unsupported 8-cation-layer HfO2 (112) slab cleaved from the tetragonal P42/nmc phase, indexing cell 3.6 Å × 3.6 Å × 5.2 Å, H2O uptake of 4 per 36 Å² per side by r2SCAN+rVV10 (remark: the same calculation in HSE06 missed its lab check; it may have no barrier to the lower form; some molecules are loosely bound and turn easily; sensitive to the arrangement of H; only metastable; the k-mesh can miss a band edge) → E_vac − E_VBM(bulk) averaged over both surfaces 6.30 eV
Ca-doped polar orthorhombic ZrO2 (Pca2₁) with Ca on 3.12% of cation sites and charge-compensating vacancies on 1.56% of O sites, lattice-matched to the polar phase's (111) plane under +2% biaxial strain, own minimum-energy orientation, cation disorder from a single Zr31CaO63 SQS by r2SCAN meta-GGA (remark: not checked against measurements) → relative energy with respect to the ferroelectric Pca2_1 film 0.0 meV per formula unit
ClF3 adsorbed on the clean anatase TiO2(101) surface, not dissociated, surface concentration 0.86E14 cm-2 by rev-vdW-DF2//r2SCAN+rVV10 (remark: not checked against measurements; at best metastable, as a reacted form is lower in r2SCAN+rVV10) → adsorption energy, defined as E(adsorbate/surface) − E(surface) − E(free adsorbate) -1.10 eV
amorphous InGaZnO4 of low density (5.53 g/cm³), Ga atom (bonded to 4 O; 3.07 Å from the defect) at an O vacancy holding two H (charge +2; as one H on metal and a hydroxyl; the missing O was bonded to 4 In; nearest metals In at 2.3 Å, In at 2.3 Å, In at 2.3 Å, In at 2.6 Å and Ga at 3.6 Å) by r2SCAN meta-GGA (remark: such values missed their lab check; a learned potential made the glass) → nuclear quadrupole coupling constant C_Q of ⁷¹Ga 15.9 MHz, electric-field-gradient (EFG) asymmetry η 0.84
H-capped (001) face of silicon with 2×1 periodicity, band of the Ge-H stretch of GeH bonded to Ge and two Si (2 modes per cell) at the reacting site after the step H* + H* → H2(g) (with one atom from each of two neighbouring top atoms that aren't dimerised (GeH-H and GeH-H); each site atom also has an outer H), cell covering 2.4 square nanometres by DFT (PBEsol) (remark: the product may have lower forms) → intensity-weighted mean harmonic frequency 2013 cm^-1
4H-silicon carbide (P63mc, #186), Li substituting for C (LiC), polytype 4H, site C(k), defect charge +3, Li off-site after relaxation, similar to interstitial + adjacent vacancy by HSE06 (partly with r2SCAN force constants) + T-matrix (remark: not checked against measurements; the defect's scattering is probably a little low; a weak resonance can come from the cell's size; from a small supercell, whose images affect the defect strongly) → phonon frequency at the scattering resonance 3.2 THz
unsupported 7-cation-layer Hf0.5Zr0.5O2 (112) slab cleaved from the tetragonal P42/nmc phase, pristine surface, alternating planes of hafnium and zirconium, indexed using lattice parameters 3.6, 3.6 and 5.2 Å by LDA on r2SCAN+rVV10 geometries (remark: not checked against measurements; the film left that phase as it relaxed, and what it became depends on the search) → slab energy in excess of the bulk crystal divided by the total area of both surfaces 1.814 J/m², energy difference E − E_m (m: bulk monoclinic P21/c phase) 677.8 meV per cation, vacuum-level difference ΔE_vac between the two sides (absolute value) 0.01 eV
SiO2(101) surface (α-cristobalite) bearing 4.9 OH/nm² as single silanols, reaction O-Hf(C5H5)(NMe2)2* + NH3 → O-Hf(C5H5)(NH2)(NMe2)* + HNMe2 (co-reactant's ligand exchange; following O-H* + HfCp(NMe2)3 → O-Hf(C5H5)(NMe2)2* + HNMe2; the grafted Hf is bonded to one O of the surface), cell cross-section 1.63 nm² parallel to the surface by ωB97M-V//r2SCAN+rVV10 (remark: not checked against measurements) → adsorption energy before reaction (negative if bound) -0.67 eV, reaction energy for the lowest-energy site found, between separated reactants and separated products -0.05 eV
H at an interstitial site in amorphous In-Ga-Zn oxide (In:Ga:Zn = 3:1:1 at. ratio), site mean, E_F set to the CBM, μ = ½E(H2) by DD-PBE0 (remark: a learned potential made the glass; not checked against measurements; some of its traps are shallow in r2SCAN, and may ionise in a larger cell) → formation energy in charge state -1 0.58 eV
gaseous TiCl2(NMe2)2⁺, doublet, cation of: dichlorobis(dimethylamido)titanium by ωB97X-D3(BJ) → zero-point vibrational energy 4.521 eV
elementary step N2* → 2 N* on the Si termination of tetragonal MoSi2(112) at a precoverage of 9.7 N nm⁻², 1.24 nm² of surface per periodic cell by RPBE//rev-vdW-DF2 (remark: the surface itself rearranges; the layer has a lower arrangement that the search missed; may include a further rebuilding of the surface; the reactant is unbound in this method, so this means little) → E_TS − E_IS, with the adsorbed reactant as initial state 1.58 eV
amorphous indium gallium zinc oxide with an atomic ratio of In:Ga:Zn = 5:1:6, O atom (bonded to 1 In and 3 Zn at 1.98 to 2.09 Å), undefected host, quenched structure no. 3 by r2SCAN with semicore states (remark: such values missed their lab check; a learned potential made the glass; the sign means little, as η is near 1) → ¹⁷O quadrupolar coupling constant C_Q -2.27 MHz
Sn_Ru defect 0.2 Å beneath the CsCl-type RuSi(110) surface with mixed Ru/Si termination, Sn does not stay on-site when relaxed by r2SCAN+rVV10 on rescaled rev-vdW-DF2 geometries (remark: the same calculation in rev-vdW-DF2 missed its lab check on pure metals) → substitution energy E_sub (Sn from solid α-Sn, Ru to solid Ru) 1.52 eV, impurity segregation energy, E(this site) − E(same site type 4.2 Å deep) -3.89 eV
a-Al2O3 with an OH site density of 7.2 sites/nm², reaction O-H* + HfCpCl3 → O-HfCl3* + CpH (HfCpCl3 = trichloro(cyclopentadienyl)hafnium), cell footprint 1.11 nm² by rev-vdW-DF2//r2SCAN+rVV10 (remark: not checked against measurements; one patch of a glass that a learned potential made; other bonds change too; the slab has a lower form) → final-state energy with products adsorbed, relative to reactants at infinite separation -0.81 eV, energy of the separated products relative to the separated reactants -0.46 eV, desorption energy E_des of the gas-phase product 0.35 eV
wurtzite aluminum nitride, interstitial Si atom (Si_i), q = +2 by r2SCAN meta-GGA (remark: rough, as a distortion around the defect is nearly unstable) → force constant k of the Si–N stretch (3 nearest N atoms) 12.2 eV/Å², force constant k of the Si–Al stretch (3 nearest Al atoms) 8.6 eV/Å², k_stretch(Si–Al) for the 4th–6th nearest Al 9.1 eV/Å²
V_O with added N near the a-HfO2/a-In2O3 interface, in the amorphous HfO2, 1.0 Å away from interface 1 by HISS (remark: one site in one model; a lower structure may be missing; includes a wider rearrangement of the stack; not checked against measurements) → nitrogen binding energy (positive when bound, relative to the free atom) for a charge-conserving reaction at q = +2 3.04 eV, energy released on binding a free N atom, with the Fermi level at the valence-band maximum of amorphous In2O3 6.95 eV, nitrogen binding energy (positive when bound, relative to the free atom) for a midgap Fermi level in amorphous In2O3 3.99 eV
aqueous conversion of [Ce(C3H2O4)(OH)(H2O)6] (dodecahedral, doublet, ligand bound by 1 carboxyl O) to [Ce(C3H2O4)(OH)(H2O)3] (octahedral, doublet, ligand bound by 2 carboxyl O), balanced by liquid water; ligand, in any protonation state: malonate by r2SCAN-D4/SMD//B3LYP-D4 with no outer waters (remark: not checked against measurements; Ce's f orbital was held fixed, which can move it by several kJ/mol) → standard-state Gibbs free energy change (25 °C) -5.4 kJ mol⁻¹
surface reaction CH4_ads → CH3_ads + H_ads on single-crystal Ir(111) by harmonic transition-state theory on optB88-vdW//rev-vdW-DF2 (remark: the same calculation in rev-vdW-DF2 missed its lab check on barriers) → log10(k_f/s⁻¹) at 200 °C 4.6, log10(k_f/s⁻¹) at 300 °C 5.6, log10(k_f/s⁻¹) at 400 °C 6.4, log10 of the site-normalized backward rate constant in s⁻¹ at unit coverages, 300 °C 6.3, log10 of the reactive uptake coefficient per gas-surface collision at T = 300 °C -5.5
zinc-blende boron nitride, Mo substituting for B (MoB), Δμ_i = 0 for all elements, relative to the elemental phases by r2SCAN with HSE06 band edges (remark: not converged with the cell's size; not checked against measurements) → midgap formation energy 10.41 eV, ground-state defect charge for E_F − E_V = E_g/2 1 e
free-standing β-Ga2O3 (001) slab (C2/m phase) with 6 cation layers, orientation referred to a 12.2 Å × 3.0 Å × 5.8 Å cell, 2×1 periodic cell, after adsorption of 1 H2O per 37 Å² on each face by PBEsol on r2SCAN+rVV10 geometries (remark: the same calculation in r2SCAN+rVV10 missed its lab check) → surface energy σ (mean of both faces, relative to the crystal and free H2O at 0 K) 0.50 J/m², E_ads per H2O on the clean slab (negative if exothermic) -2.128 eV
Cu (copper) (Fm-3m, #225), (111) cleavage through a layer of substitutional Fe on Cu sites, Fe areal density 4.52 nm⁻², i.e. 1 per 4 in-plane primitive cells, uncharged cell, interlayer spacing 2.06 Å at the cut by PBEsol on rescaled r2SCAN geometries (remark: not checked against measurements) → ideal work of separation to form two relaxed surfaces 3.40 J/m²
clean ruthenium (0001) surface, reaction C4H7O* + H2O → butanal + OH* at a full inhibitor layer of butanal (bound by butanal → C4H7O* + ½ H2; 3.8 per nm²), cell footprint 1.57 nm² by optB88-vdW//r2SCAN+rVV10 (remark: r2SCAN+rVV10 missed its lab check on layers' densities and losses) → TS energy relative to separated reactants 0.21 eV, final-state energy with products adsorbed, relative to reactants at infinite separation -0.02 eV, energy of the separated products relative to the separated reactants 0.58 eV, desorption energy E_des of the gas-phase product 0.60 eV
bare monoclinic WO3(001), ordered monolayer of the phosphonic acid C11H25O3P (R-PO(OH)2 → RPO3H* + H*, R = undecyl, H* on a surface anion) by optB88-vdW on rev-vdW-DF2 geometries (remark: this kind of calculation missed its lab check; at one density or more, protons moved, so the layer isn't quite the equation's product) → packing density with the lower energy per molecule (1.84 vs. 3.69) 3.69 molecules/nm²
gas-phase ion-pair formation e⁻ + Si(OH)(OEt) → Si(OH)⁺ + OEt⁻ + e⁻ by CCSD(T)//ωB97X-D3(BJ) (remark: not checked against measurements) → thermochemical threshold at 0 K 9.83 eV